First-principles data

Crystal  Space group  System  Theory  Remark  Result
PdCd  P4/mmm  averaged over orientations, single crystal with fully diffuse surfaces  RPBE + a Boltzmann size-effect model  not checked against measurements; its bulk resistivity comes from a calculation that missed its lab check  ρ(295 K) of a square wire, w = h = 5 nm 29.9 μΩ·cm; ρ(295 K) of a square wire, w = h = 10 nm 17.2 μΩ·cm; ρ(295 K) of a square wire, w = h = 20 nm 10.6 μΩ·cm; ρ(295 K) of a square wire, w = h = 50 nm 6.62 μΩ·cm
clean Rh(111) surface  -  butanethiol adsorbed, in-plane cell area 0.99 nm², pressure of the gas 10 Pa  transition-state theory on optB88-vdW//r2SCAN+rVV10  not checked against measurements; its electronic state is in doubt; r2SCAN+rVV10's magnetism here may be an artefact  lg θeq for molecular adsorption at 250 °C, with no reactions considered 0.0